## ordered Ge0.5Si0.5O2 (space group Cmmm)
GGA-PBE results
V/N: 9 A^3/atom

## WMoSb2 (space group P-6m2), (11-20) surface, 7.1 Å film
GGA-PBE results
surface energy σ: 0.8 J/m²

## Bi2InGaO6 (space group R3)
r²SCAN results
calculated E_gap: 2.0 eV

## GeSi2C2Sn (space group P3m1), (11-20) face, 5.2 Å thick
SevenNet-0 (machine-learned potential) results
surface energy σ: 0.6 J/m²

## LiMg2 (space group P-3m1), (10-10) face, 5.5 Å thick
GGA-PBE results
electronic density of states near the Fermi level (within about 0.2 eV): 0.557 states/eV per atom

## Ga2AlB2P5 (space group R3m)
AM05 results
calculated E_gap: 0.7 eV

## Ga4P2SbAs (space group I-4)
GGA-PBEsol results
remark: doubtful
average ε∞: 13.48
directionally averaged long-wavelength refractive index: 3.671

## CsHgSb (space group P6_3/mmc), substitutional Te on the Sb site, 1/8 substitution
PBE0 results
remark: doubtful
net spin magnetic moment per cell: 1 μB